Calculated properties

the (001) monoclinic Nb₅Ta₆ surface (C2/m, monoclinic) (18.5 Å film) was studied in PBEsol, where its N(E) within ~0.2 eV of EF equals 1.358 states/eV per atom.

BaPb2Nb2O8 (R3m) was studied in mBJ, where its harmonic mean of the directional hole effective masses equals 1.465 m₀.

Within r²SCAN, Al substituting for Hg (site 2 of 2) in MgCd3Hg2Te6 (C2) (1 in 6) (remark: doubtful) is found to have a substitution energy E_sub of 0.13 eV.

Within r²SCAN, the neutral La(Ca) defect in tetragonal La₂CaSbN (P4/mmm, tetragonal) (40-atom cell) is found to have a mean radial shift ⟨Δr⟩ of the defect's first neighbours (negative if inward) of 0.179 Å and a maximum atomic displacement in the host lattice of 0.179 Å.

Within PET-MAD-S 1.6 (machine-learned potential), orthorhombic In₅Ir₂Ba (Immm, orthorhombic) is found to have a K0 of 65 GPa.

The P(Se) defect (site 3 of 4) in trigonal Sn₄NbS₆Se₄ (P3m1, trigonal) (1 in 12) was studied in rVV10, where its substitution energy E_sub equals 1.55 eV.

the (001) tetragonal Sc₂Ti₂CBi₂ surface (I4/mmm, tetragonal) (22.3 Å film) was studied in PBEsol, where its work function Φ equals 3.16 eV.

Within BLYP, the Al(Ge) defect (site 2 of 3) in orthorhombic NiPt₃Y₂Ge₄ (C222, orthorhombic) (1 in 12) is found to have a N(E) within ~0.4 eV of EF of 0.537 states/eV per atom.